Li<sub>2</sub>MgCdBiSb (Pmm2, No. 25), +1.8% shear strain between [001] and [100]; PET-MAD-S 1.6 (machine-learned potential); ΔE vs. the undeformed cell 0.766 meV per atom; shearing stress 0.531 GPa
MoMgSrCaO6 (F-43m); MS0 (remark: doubtful); directional harmonic mean hole mass ⟨1/m<sub>h</sub>*⟩⁻¹ 1.337 m0
MgTiPtCu intermetallic (F-43m, No. 216); hybrid DFT (HSE06) (remark: without LO-TO splitting); ω<sub>max</sub>(Γ) 306 cm-1
Ge<sub>8</sub>SSe<sub>3</sub>Te<sub>4</sub> (R-3m, No. 166); rev-vdW-DF2; ΔE<sub>f</sub> -0.21 eV atom⁻¹
cesium beryllium arsenide Cs<sub>4</sub>BeAs<sub>2</sub> (R-3m, No. 166); DFT (PBEsol); Debye temperature (elastic) 123.2 K
LaSeO<sub>3</sub>F (P2<sub>1</sub>/m, No. 11); DFT (r2SCAN); cell volume per atom 19.5 Å³ per atom
InGa<sub>4</sub>P<sub>3</sub>Sb<sub>2</sub> (R3m, No. 160), on the lattice of InGa4As3Sb2; DFT (PBEsol) (remark: without LO-TO splitting); ω<sub>max</sub>(Γ) 329 cm-1
HfZrTi2S8 (P3m1), -3% uniaxial strain along [11-20], other dimensions held; DFT-LDA; calculated band gap 0.00 eV